PET-OMat-S (machine-learned potential) run on B3P2N (Cmc21) finished: longitudinal speed of sound in a polycrystal = 11.97 km/s, transverse speed of sound in a polycrystal = 7.740 km/s, elastic Debye temperature = 1191 K
SevenNet-0 (machine-learned potential) run on TiTaNbAl9 (Cm) finished: bulk modulus = 119 GPa
GGA-PBE run on Ga6AsN5 (P31m) finished: lattice constant a = 5.816 Å, lattice constant c = 5.460 Å
SevenNet-0 (machine-learned potential) run on ScCdSn (P-62m) finished: volume = 23.5 Å³/atom
GGA-PBE run on YAuO2 (P63/mmc), neutral O vacancy, under -1.5% of biaxial strain in the (0001) plane, 32-atom cell, from the pure elements finished: formation energy = 3.62 eV
GGA-PBE run on MgZnAl4O8 (I-4m2), In substituting for Al, 1 in 8 (remark: doubtful: it includes the strain energy of another functional's geometry) finished: substitution energy = 4.62 eV
PBE0+D3(BJ) run on (11-20)-oriented wurtzite AgBr surface, 8.7 Å thick finished: ionization energy = 7.31 eV; vs expt.: AgBr (Fm-3m): ionisation energy 6 eV (p-type)
r2SCAN+D3(BJ) run on AlSe (C2/m), sheet, 3 layers finished: ionization energy = 5.13 eV
r²SCAN run on CaAg (Cmcm), neutral V_Ag defect, supercell of 24 atoms, under calcium-rich conditions finished: formation energy = 0.18 eV
HSE06@PBE run on (11-20)-oriented hexagonal CdTe surface, 13.8 Å thick finished: ionization energy = 5.74 eV; vs expt.: CdTe (phase not stated): ionisation energy 5.78 eV (photothreshold)
r2SCAN+rVV10 run on Hf2S3Se (P3m1), Sb_S defect (site 1 of 3), 1 out of 12 (remark: doubtful) finished: net spin moment of the cell = 0.444 μB, largest spin moment on one atom = 0.117 μB
GGA-PBEsol run on (001)-oriented LiFeO2 surface (I41/amd), 6.1 Å thick finished: mean distance to the nearest neighbour = 1.994 Å, distance between the film's outermost nuclei = 4.368 Å, shortest distance between two atoms = 1.993 Å
GGA-PBEsol run on rhombohedral CsGeBr3 (R3m), Bi substituting for Ge, 1 in 7 finished: lattice constant a = 7.810 Å, lattice constant c = 9.551 Å, mean distance from the doped site to its 6 nearest neighbours = 2.852 Å, change in volume per atom = 0.989 %
DFT-LDA run on Mo4SSe7 (Cm), neutral V_Mo defect (site 3 of 4), cell size N_atoms = 24 finished: computed gap between filled and empty levels = 0.000 eV
r2SCAN+rVV10 run on 1T-TiSe2, nanosheet, layer count 2 finished: density of states within about 0.2 eV of the Fermi level = 0.226 states/eV per atom
r²SCAN run on (100)-oriented Fe3NiP2 surface (Pmn21), 5.3 Å thick (remark: doubtful) finished: work function = 4.72 eV